Computed values

r²SCAN run on wurtzite ZnO [P63mc], Co migration by the interstitial mechanism, path: the lowest for long-range travel within one plane, charge +2 (remark: a rival form or path lies close; a doubtful electronic state; not checked against measurements) finished: migration volume (positive if pressure raises the barrier) = 7.1 Å^3
transition-state theory on rev-vdW-DF2//r²SCAN+rVV10 run on clean Cu(111) surface, reaction Ru(EtCp)2 → Ru(EtCp)* + EtCp* (Ru(EtCp)2 = bis(ethylcyclopentadienyl)ruthenium) at a full inhibitor layer of butylphosphonic acid (bound by BuPO3H2 → PC4H10O3* + ½ H2; 5.4 per nm²), supercell area 1.48 nm², p_gas = 10 Pa (remark: not checked against measurements; a surface atom is drawn up, over an unknown barrier; from a constrained structure, not a true saddle; the final products' energy is unknown; with estimated vibrations) finished: base-10 logarithm of the per-site net rate in s⁻¹ at 150 °C, assuming no competing reactions = -47.7, base-10 logarithm of the per-site net rate in s⁻¹ at 250 °C, assuming no competing reactions = -38.7, base-10 logarithm of the per-site net rate in s⁻¹ at 350 °C, assuming no competing reactions = -32.6
PBEsol run on B substituting for Si at the coincidence interface of C54 TiSi2(001) with Si-terminated 3C-SiC(111), one solute atom in 0.59 nm², cells matched 3:7 at the surfaces, in-plane twist 10.7°, SiC strains 1.6% and 1%, abc setting ordered shortest to longest (remark: the same calculation in r2SCAN missed its lab check; an idealized interface, with no sites tried inside the SiC; includes a transfer of charge that parted faces wouldn't have) finished: change in Griffith work of interfacial separation per solute atom (Rice-Wang, negative if embrittling), solute on the SiC fracture surface = -0.87 eV
PBEsol run on cation-deficient wurtzite Al0.75Sc0.25N with 2.08% of cation sites vacant to compensate Hf on 6.25% of cation sites, fully relaxed Al32Sc12Hf3N48 supercell, one special quasi-random structure finished: static dielectric constant perpendicular to c at fixed strain = 10.02, clamped static relative permittivity along the c axis = 16.12
HSE06 ΔSCF on r²SCAN geometries run on hexagonal boron nitride, O–vacancy complex (O(N)–V(B)), at the measured lattice, charge -2, atom: B with 1 O at 1.37 Å and 2 N at 1.45 Å, 1.4 Å from the defect (remark: such values missed their lab check, which had only other elements) finished: change in boron 1s binding energy from its perfect-crystal value = -0.58 eV
PBE0-D3(BJ) run on gaseous [SbBr3]2 finished: minimum Sb-Br distance from the central atom to a ligand = 2.494 Å, largest Sb-Br separation between central Sb and a ligand Br = 2.533 Å, intrinsic atomic orbital charge on the central Sb = 0.88 e, QTAIM atomic charge q(Sb) at the central atom = 1.39 e, M···M distance (M = central atom) = 4.228 Å
ωB97M-V//r²SCAN+rVV10 run on EtSH adsorbed on bare amorphous InGaZnO4, molecular adsorbate, areal density 0.86 nm⁻² (remark: not checked against measurements; one small patch, and a learned potential made the glass; at best metastable, as a reacted form is lower in r2SCAN+rVV10) finished: electronic adsorption energy ΔE_ads, exothermic negative = -1.09 eV
r²SCAN-D4//ωB97X-D3(BJ) run on the gas-phase dissociation GaH3(PH3) → GaH2(PH3) + H (remark: not checked against measurements) finished: 0 K bond dissociation energy = 3.29 eV
r²SCAN-D4//PBE0-D3(BJ) run on gaseous Co(iPr-fmd)2, iPr-fmd: N,N'-diisopropylformamidinato finished: energy of the doublet relative to the quartet = 17.2 kJ/mol
transition-state theory on rev-vdW-DF2//r²SCAN+rVV10 run on TiN (100), bare, reaction Ru(C6H6)(chd) → Ru(chd)* + C6H6* (Ru(C6H6)(chd) = (benzene)(1,3-cyclohexadiene)ruthenium) at a full inhibitor layer of acetylacetone (enol) (bound by Hacac → C5H7O2* + ½ H2; 3.4 per nm²), less one molecule per cell,, supercell area 1.78 nm², p_gas = 10 Pa (remark: not checked against measurements; a by-product's leaving isn't counted; from a constrained structure, not a true saddle; its electronic state is in doubt; the product can fall back, so it assumes a further step that takes 1 s; with estimated vibrations) finished: base-10 logarithm of the per-site net rate in s⁻¹ at 150 °C, assuming no competing reactions = -20.6, base-10 logarithm of the per-site net rate in s⁻¹ at 250 °C, assuming no competing reactions = -19.1, base-10 logarithm of the per-site net rate in s⁻¹ at 350 °C, assuming no competing reactions = -18.1
rev-vdW-DF2//PBE0-D3(BJ) run on gas-phase reaction Al(EtCp)Cl2 → AlHCl2 + cyclo[C(CHCH3)CHCHCHCH] (remark: the same calculation in ωB97M-V missed its lab check on main-group barriers; the saddle lies below the separated products; a bond opens before this saddle, over an unknown barrier) finished: one-step enthalpy of activation, 298 K = 152.7 kJ mol⁻¹
PBEsol on rescaled r²SCAN geometries run on Ru [P63/mmc], Cl trapped at a vacancy, Cl next to 9 Ru, including the vacancy's formation, Cl taken from HCl with release of H2 (remark: not checked against measurements) finished: solution energy without ZPE correction = 4.36 eV, impurity solution energy after r2SCAN zero-point correction = 4.35 eV
harmonic transition-state theory on r²SCAN+rVV10//rev-vdW-DF2 run on reaction ScCpCl* → ScCl* + (Cp)* on Sc/Si-terminated ScSi(010) (axes c < a < b) (remark: the same calculation in rev-vdW-DF2 missed its lab check on barriers; the program warned about an electronic state; a much lower path may exist) finished: 200 °C forward rate constant, log10(k/s⁻¹) = -3.5, 300 °C forward rate constant, log10(k/s⁻¹) = -0.5, 400 °C forward rate constant, log10(k/s⁻¹) = 1.6, log10 of the reverse rate constant in s⁻¹ at 300 °C, per site at unit coverages = 8.4
PBEsol run on centrosymmetric orthorhombic (Pbcn) ZrO2 with Sc dopants on 6.25% and Ta dopants on 6.25% of the metal sites, fully relaxed Zr28Sc2Ta2O64 supercell, one special quasi-random structure (remark: not checked against measurements) finished: shortest axis of the pseudocubic unit cell = 4.959 Å, b_pc (a_pc ≤ b_pc ≤ c_pc) = 5.190 Å, pseudocubic long-axis length = 5.676 Å
HSE06-D3(BJ)//r²SCAN+rVV10 run on (0001) LaF3 surface, reaction La* + DME(g) → La(DME)* (DME = 1,2-dimethoxyethane) at a top La atom (originally bonded to 9 F), surface unit cell of 1.33 nm² (remark: not checked against measurements) finished: reaction energy of the ligand's uptake = -1.16 eV
ωB97M-V without VV10//ωB97X-D3(BJ) run on gaseous Ru(EtCp)Me(CO)2, name: dicarbonyl(ethylcyclopentadienyl)(methyl)ruthenium finished: electric dipole moment = 3.47 D
optB88-vdW//rev-vdW-DF2 run on the reaction Pt(cod)* → Pt* + cod* on Si-terminated PtSi(011) (axes b < a < c), cod: 1,5-cyclooctadiene (remark: the same calculation in rev-vdW-DF2 missed its lab check; the saddle has no imaginary mode on a rigid slab) finished: forward activation barrier from the adsorbed reactant = 1.74 eV
PBEsol ΔSCF on r²SCAN+rVV10 geometries run on Mo(110), with half a layer of O in threefold hollows (2×1), C atom (in C2H5; bonded to 3 H and C) of reacted GaEt3 (split into C4H10Ga (on O) and C2H5 (on Mo)), coverage 0.89 per nm² (remark: not checked against measurements; other products may be lower) finished: C 1s binding energy shift relative to C bonded to 3 H and C in gas-phase triethylgallium, after adding the work function of the adsorbate-free surface = -0.95 eV
rev-vdW-DF2//r²SCAN+rVV10 run on clean W(110) surface, (dimethylamino)dimethyl(3,3,3-trifluoropropyl)silane adsorbed, 1.13 nm² surface unit cell (remark: this method missed its lab check on desorption) finished: adsorption energy for molecular (undissociated) adsorption, negative if favorable = -1.21 eV
ωB97M-V//ωB97X-D3(BJ) run on reactant-complex minimum on the gas-phase potential energy surface for MoO2Br2 + SiH(OSiH3)3 → MoH(O)2Br + SiBr(OSiH3)3, singlet; second reactant: a molecular model of a hydride; surface modeled: silica (remark: not checked against measurements) finished: 298 K enthalpy referenced to the isolated reactants = -30.2 kJ mol⁻¹
r²SCAN ΔSCF on r²SCAN+rVV10 geometries run on clean Co(0001) surface, C atom (in C5O5W; bonded to O and W, and to 3 Co of the surface) of reacted W(CO)6 (split into C5O5W (on Co) and CO (on Co)), adsorbate coverage of 1.19 per nm² (remark: its lab check passed, but had no case like this; other products may be lower) finished: BE(C 1s) relative to the Fermi edge with single-line experimental calibration = 285.23 eV
HSE06 on r²SCAN geometries run on R3m InGaZnO4 with 11.1% of the Ga atoms replaced by W (1.4×10²¹ cm⁻³), non-SOC calculation, crystal with distinct Ga and Zn layers, ordered array of charge-neutral dopants, local symmetry C_s, undoped lattice constants from r2SCAN (remark: not checked against measurements; another form is close in energy, and other methods may prefer it) finished: theoretical mean energy of the majority-spin in-gap impurity band above the valence band maximum = 2.63 eV, theoretical minimum energy E_min of the impurity-derived majority-spin gap states (vs. VBM) = 2.61 eV, theoretical majority-spin in-gap impurity band maximum above the valence band edge = 2.66 eV, electron filling of the in-gap majority-spin dopant band = 100 %, projection of the spin-up (majority) in-gap impurity band onto the W atom = 72 %, contribution of the atoms neighboring W to the majority-spin in-gap impurity band = 19 %
HSE06-D3(BJ)//r²SCAN+rVV10 run on amorphous GaF3, reaction Ga* + 3 F* + Hhfac(g) → Ga vacancy + GaF2(hfac)(g) + HF(g) at a top Ga atom (originally bonded to 5 F), surface unit cell of 1.39 nm² (remark: r2SCAN+rVV10 missed its lab check on which materials etch; one site of one small amorphous model) finished: energy change of the overall reaction per etched atom = 1.96 eV
rev-vdW-DF2 run on RhO(CH2CHCHCH2) on the (111) surface of rhodium finished: net atoms-in-molecules (AIM) charge of the adsorbate = -0.59 e, adsorption-induced work function shift Δφ for a surface area of 1.01 nm² per adsorbate = -0.87 eV, wavenumber of the stiffest harmonic adsorbate mode = 3075 cm-1
r²SCAN run on tetragonal moly disilicide [I4/mmm], C11b, [1-11](110) shear, all other σ_ij = 0 finished: shear force per unit deformed area at 1.4% shear strain = 2.73 GPa, shear force per unit deformed area at 3.5% shear strain = 6.76 GPa, shear force per unit deformed area at 7% shear strain = 13.2 GPa, shear force per unit deformed area at 10.5% shear strain = 19.0 GPa, shear force per unit deformed area at 14% shear strain = 23.9 GPa, shear force per unit deformed area at 17.5% shear strain = 27.6 GPa
rev-vdW-DF2 run on MoF6 on Si-terminated Mo3Si(110) finished: change in zero-point vibrational energy (ZPVE) upon adsorption = -0.03 eV, net atoms-in-molecules (AIM) charge of the adsorbate = -1.64 e, adsorption-induced work function shift Δφ for a surface area of 1.35 nm² per adsorbate = 0.88 eV, wavenumber of the stiffest harmonic adsorbate mode = 682 cm-1
r²SCAN ΔSCF on r²SCAN+rVV10 geometries run on OH-terminated α-cristobalite SiO2(101) bearing 4.9 single Si–OH groups per square nanometer, surface O atom (bonded to H and Si, and to Al of the adsorbate; donating an H bond to O; 0.1 Å below the adsorbate-free surface's top heavy atom) beside the adsorbed product of the step O-SiMe3* + AlMe3 → O-AlMe2* + SiMe4 (earlier: SiMe3(NMe2) binds at O-H and loses NMe2 as HNMe2), adsorbate coverage of 0.61 per nm² (remark: its lab check passed, but had no case like this; the product may have lower forms) finished: BE(O 1s) relative to E_vac of the surface prior to adsorption (single-line experimental calibration) = 539.77 eV, O 1s chemical shift referenced to the substrate's own O 1s line = 1.80 eV, initial-state term of ΔE_B(O 1s) relative to the substrate line = 1.51 eV, relaxation contribution to the O 1s chemical shift with respect to the substrate peak = 0.29 eV
r²SCAN run on HCP Ti(0001)–FCC Cu(111) contact, listed bottom to top, common cell with 3:4 surface unit cells, peak strain 0.3%, successive crystals' close-packed directions rotated 30° (remark: an idealized interface) finished: interlayer distance between the lower Ti and the upper Cu = 2.27 Å, minimum Ti–Cu separation between the underlying Ti and the overlying Cu = 2.50 Å
HSE06 run on hexagonal lanthanum sesquioxide [P-3m1], Zr in an interstitial position (Zr(i)), in the lowest-energy configuration along its migration path (remark: not checked against measurements) finished: relaxation volume of the defect with charge +4, electron chemical potential at the VBM = 40.2 Å^3, relaxation volume ΔV_rel of the +4 charge state, Fermi energy at the conduction band edge = 43.5 Å^3
PBEsol run on trigonal tantalum heminitride [P-3m1], randomly distributed substitutional Si on Ta sites, 3.0 defects per 100 lattice sites, i.e. 5% of the Ta sublattice (remark: many defects may have changed form on relaxing) finished: d_min(Si–Si) = 2.38 Å, d_min(Si–N) = 1.78 Å, d_min(Si–Ta) = 2.54 Å, d_min(N–N) = 2.64 Å, d_min(N–Ta) = 2.06 Å, d_min(Ta–Ta) = 2.86 Å
transition-state theory on PBE0-D3(BJ) run on gas-phase reaction Ga(tBu)Cl2 → GaHCl2 + Me2C=CH2 (remark: not checked against measurements) finished: log10(k∞/s⁻¹) at 200 °C = -8.9, log10(k∞/s⁻¹) at 300 °C = -5.1, log10(k∞/s⁻¹) at 400 °C = -2.5
r²SCAN run on amorphous In-Ga mixed oxide with a molar In-to-Ga ratio of 3:1, Ga atom (bonded to 4 O; 2.84 Å from the defect) at an O vacancy holding two H (charge +2; as one H on metal and a hydroxyl; the missing O was bonded to 1 In and 2 Ga; nearest metals In at 1.8 Å, Ga at 1.8 Å, Ga at 2.7 Å, Ga at 2.9 Å and Ga at 3.5 Å) (remark: such values missed their lab check; a learned potential made the glass) finished: ⁷¹Ga NMR quadrupolar coupling parameter C_Q = 11.7 MHz, quadrupolar asymmetry = 0.32